Calculated properties

- LuZnAsO (space group R-3m): BLYP calculated smallest direct gap 0.729 eV
- zinc-blende gallium mononitride (space group F4̄3m), -1% equibiaxial strain in (110): HSE06 calculated smallest direct gap 3.065 eV; vs observed: unstrained GaN (zincblende, F-43m): band gap 3.3 eV (0 K, direct)